DFT results

formula & case & functional & remark & initial-state O 1s binding-energy shift (relative to its element's mean in the defect-free film) [eV] & initial-state O 1s binding-energy shift (relative to the same atom without the defect) [eV] \\
\hline
low-density a-InGaZnO$_4$ model with ρ = 4.75 g·cm⁻³ & O atom (of a hydroxyl; neighbours Ga at 1.90 Å (which has 4 O), Zn at 2.07 Å (5 O), In at 2.52 Å (5 O); H at 0.972 Å; 0.97 Å from the defect) at interstitial H (charge -1; as a hydroxyl; nearest metals Ga at 2.5 Å, Zn at 2.5 Å, Ga at 2.9 Å, Zn at 2.9 Å and Zn at 3.2 Å) & r2SCAN & not checked against measurements; a learned potential made the glass; metals trap two of the electrons, and in HSE06 such forms are almost never as stable as charge +1; includes a lasting rearrangement of the glass; without the cell's charged background, about 0.2 eV higher per unit of positive charge; with the core hole its sign may differ & 0.69 & 0.79 \\